Crystal & Symmetry & Functional & Result \\
\hline
Mg$_{2}$Ga$_{2}$O$_{5}$ (magnesium gallium oxide) & No. 12 & DFT (r2SCAN) & high-frequency dielectric constant ε$_{∞}$ (r2SCAN) 3.47 \\
cubic SnP & - & DFT (r2SCAN) & average volume per atom 21.4 Å³/atom \\